Computed values

According to r2SCAN+rVV10, Si2H6 on the hydroxylated (111) surface of cubic bixbyite Y2O3, 3.1 bridging OH nm⁻² (molecular adsorbate, areal density 0.52 nm⁻²) has an adsorption-induced vacuum level shift of 0.49 eV.
According to r2SCAN+rVV10, NH2 adsorbed on Si(100)-(2×1), with one OH and one H on each dimer, and every OH on the same side of the row (coverage 0.85 per nm², intact) (remark: a self-trapped state could be lower; the gap nearly closes, so it's sensitive to the cell and method; at best metastable, as a reacted form is lower in r2SCAN+rVV10; a bond of the surface opens) has an adsorption-induced vacuum level shift of -0.58 eV and an absolute Hirshfeld spin moment of the adsorbate of 0.01 Bohr magnetons.
At the r2SCAN+rVV10 level, Si2H6 adsorbate on a hydroxylated α-Al2O3(0001) surface with a bridging OH coverage of 15.3 per nm² (molecular adsorbate, areal density 0.73 nm⁻²) shows an adsorption-induced vacuum level shift of 0.10 eV.
At the r2SCAN+rVV10 level, Si2H6 adsorbed on the clean anatase TiO2(101) surface (molecular adsorbate, areal density 0.86 nm⁻²) (remark: at best metastable, as a reacted form is lower in r2SCAN+rVV10) shows an adsorption-induced vacuum level shift of -0.36 eV.
At the r2SCAN+rVV10 level, Si2H6 on the (001) face of fluorinated monoclinic HfO2 with 7.6 bridging F/nm² (molecular adsorbate, areal density 0.95 nm⁻²) (remark: one of several forms of this termination; the surface is metastable, as it has a lower form) shows an adsorption-induced vacuum level shift of -0.31 eV.